{"compound": "beta-Si3N4", "space_group": "P63/m", "system": "interstitial Ta, in its lowest form at each charge", "method": "DFT (r2SCAN)", "remark": "the supercell may bias an open shell's anisotropy; not checked against measurements", "lowest principal value of the force dipole tensor at defect charge q = 0 (positive when it dilates the crystal) [eV]": 1.1, "middle principal value of the elastic dipole tensor P_ij at q = 0 (positive = expands the crystal) [eV]": 1.1, "largest principal value of the elastic dipole tensor in charge state 0 (positive for lattice expansion) [eV]": 19.4}
{"compound": "dissociation step *CHCC → *CHC + *C on the (111) facet of Al₃Sc terminated by both Al and Sc", "method": "rev-vdW-DF2", "remark": "this method missed its lab check; a much lower path may exist", "E_TS − E_IS, with the adsorbed reactant as initial state [eV]": 1.24}
{"compound": "underdense amorphous InGaZnO₄ of density 5.53 g/cm³", "system": "O atom (bonded to 1 In, 1 Ga and 1 Zn; 3.85 Å from the defect) at interstitial H (charge -1; as a hydroxyl; nearest metals Ga at 2.3 Å, Zn at 2.6 Å, In at 2.8 Å, In at 2.8 Å and Zn at 2.9 Å)", "method": "DFT (r2SCAN)", "remark": "such values missed their lab check; a learned potential made the glass; it may ionize in a larger cell; metals trap two of the electrons, and in HSE06 such forms are almost never as stable as charge +1; includes a lasting rearrangement of the glass", "electric quadrupole coupling constant C_Q of the O-17 nucleus [MHz]": 5.52, "EFG tensor asymmetry": 0.80}
{"compound": "disordered RuO2 layer on Ru(0001), with 3.8 OH per nm² (a model of ruthenium's native oxide)", "system": "reaction O-H* + Ru(tmm)(CO)3 → O-Ru(CO)3(tmm·H)* (Ru(tmm)(CO)3 = tricarbonyl(trimethylenemethane)ruthenium) at a full inhibitor layer of butanethiol (bound by BuSH + OH* → C4H9S* + H2O; 3.8 per nm²), less one molecule per cell,, 1.57 nm² cell, gas at 10 Pa", "method": "transition-state theory on r²SCAN+rVV10", "remark": "not checked against measurements; a higher saddle may lie on the way; an unconfirmed saddle; one patch of a glass that a learned potential made; the reference layer relaxed to a lower form; with estimated vibrations", "log10 A (s⁻¹), reaction from the adsorbed state, 250 °C": 12.4, "log10(k/s⁻¹) from the adsorbed state at 250 °C": -4.5}
{"compound": "alpha-stannous oxide", "space_group": "P4/nmm", "system": "interstitial Zn (Znᵢ), μ_i = μ_i(pure element) for every species", "method": "r²SCAN+rVV10 with HSE06 band edges", "remark": "an unsure finite-size correction; a lower state may be missing; not checked against measurements", "E_form (E_F at midgap) [eV]": 2.32, "defect charge state q (E_F at midgap) [e]": 2}
{"compound": "gas-phase dissociative ionization e⁻ + IrCp(CO) → IrCp + CO⁺ + 2 e⁻", "method": "ωB97M-V//ωB97X-D3(BJ)", "remark": "not checked against measurements; a ground state's spin is unsure", "E_th (thermochemical, 0 K) [eV]": 16.96}
{"compound": "AlPt", "space_group": "P2₁3", "system": "free-standing 0.42 nm diameter [111] nanowire, 8 atoms/cell, cell formula Al₄Pt₄", "method": "DFT (r2SCAN)", "remark": "partly reconstructed from the ideal cut", "mean change in bond length after relaxation, relative to the as-cut structure [%]": -1.3, "maximum wire width measured from nucleus to nucleus [Å]": 4.0}
{"compound": "gaseous AlS", "system": "name: aluminium monosulfide", "method": "ωB97M-V//ωB97X-D3(BJ)", "remark": "not checked against measurements", "vertical ionization energy [eV]": 9.20, "AIE [eV]": 8.99, "vertical electron affinity [eV]": 2.62, "AEA [eV]": 2.67, "vertical detachment energy of the anion [eV]": 2.69}
{"compound": "wurtzite Al0.67Sc0.33N with Hf on 12.5% of the cation sites and compensating vacancies on 4.17% of the cation sites", "system": "stress-free, one quasi-random Al24Sc16Hf6N48 cell, single domain", "method": "hybrid DFT (HSE06)", "remark": "not checked against measurements; functionals disagree widely", "piezoelectric modulus e33 [C/m2]": 3.44}
{"compound": "gaseous [Mg(OEt)2]2", "method": "PBE0-D3(BJ)", "magnitude of the dipole moment [D]": 0.32, "energy of the highest occupied molecular orbital [eV]": -6.63, "calculated E_LUMO − E_HOMO [eV]": 5.82, "E_ZPE [kJ mol⁻¹]": 739.9, "standard molar entropy at 298 K [J/(mol K)]": 655, "harmonic wavenumber of the strongest infrared band [cm⁻¹]": 1273}
{"compound": "single Pt atom on free-standing 1H-MoS₂ monolayer with a double O_S substitution at one S column", "system": "at the first-order saddle point of the penetration path", "method": "r²SCAN+rVV10", "normal distance to the central plane of the 2D layer [Å]": 0.13, "Pt Bader charge [e]": -0.10, "Hirshfeld moment on Pt [μ_B]": 0.10, "M_tot [μ_B]": 0, "shortest Pt–S interatomic distance [Å]": 2.25, "shortest Pt–Mo interatomic distance [Å]": 2.42}
{"compound": "Ge-doped antipolar orthorhombic Pbca ZrO₂ with 6.25% of the cation sites occupied by Ge", "system": "cell and ions relaxed to zero stress, single Zr₃₀Ge₂O₆₄ SQS cell", "method": "DFT (r2SCAN)", "remark": "not checked against measurements", "pseudocubic short-axis length [Å]": 5.039, "intermediate pseudo-cubic cell parameter [Å]": 5.082, "pseudocubic long-axis length [Å]": 5.237}
{"compound": "PtS₂ monolayer on a polar CuInP₂S₆ monolayer", "system": "√3×√3/1×1 supercell, twist angle 30°, polar layer strained to match, its polarization pointing toward PtS₂, which is on its Cu side", "method": "optB86b-vdW", "remark": "not checked against measurements", "valence band edge E_v relative to the vacuum above the top surface [eV]": -6.019, "CBM vs. vacuum (top surface) [eV]": -4.734}
{"compound": "zincblende Ge₀.₅Si₀.₅", "system": "interstitial O (Oᵢ), ordered structure, neutral charge state, defect concentration 1×10²⁰ cm⁻³", "method": "HSE06 (partly with r²SCAN force constants) + T-matrix and Boltzmann transport", "remark": "the same calculation in r2SCAN missed its lab check; from a small supercell, whose images affect the defect strongly; the real, disordered material conducts heat much less well; rough, as an atom is too loosely held to be harmonic", "mean phonon-defect scattering rate τ⁻¹ at a frequency of 0.5 THz [ns⁻¹]": 0.0036, "mean phonon-defect scattering rate τ⁻¹ at a frequency of 1 THz [ns⁻¹]": 16, "mean phonon-defect scattering rate τ⁻¹ at a frequency of 1.5 THz [ns⁻¹]": 0.88, "mean phonon-defect scattering rate τ⁻¹ at a frequency of 2 THz [ns⁻¹]": 13, "mean phonon-defect scattering rate τ⁻¹ at a frequency of 3 THz [ns⁻¹]": 47, "mean phonon-defect scattering rate τ⁻¹ at a frequency of 4 THz [ns⁻¹]": 41}
{"compound": "amorphous In-Ga-Zn oxide (In:Ga:Zn = 2:1:2)", "system": "In atom (neighbours O at 2.07, 2.12, 2.23 and 2.31 Å; H at 1.83 Å; nearest metal Zn at 3.17 Å; 1.83 Å from the defect) at an O vacancy holding one H (charge +1; as H on metal; the missing O was bonded to 3 In; nearest metals In at 2.1 Å, In at 2.1 Å, In at 2.6 Å, In at 3.3 Å and Zn at 3.5 Å)", "method": "HSE06 ΔSCF on r²SCAN geometries", "remark": "not checked against measurements; a learned potential made the glass; without the cell's charged background, about 0.2 eV higher per unit of positive charge", "ΔE_B(In 3d) with respect to the pristine-film In average [eV]": 0.19}
{"compound": "Ni₂Si (dinickel silicide)", "space_group": "Pnma", "system": "Ti on the Si site (Ti_{Si})", "method": "DFT-PBEsol", "remark": "not checked against measurements", "E_f − E_f,min for Ti sites, Ni-rich limit bounded by zero native defect formation energy [eV]": 0.00, "E_f − E_f,min for Ti sites, Si-rich limit bounded by zero native defect formation energy [eV]": 1.86, "formation energy relative to the most stable Ti site, at the midpoint of the chemical potential range [eV]": 0.23}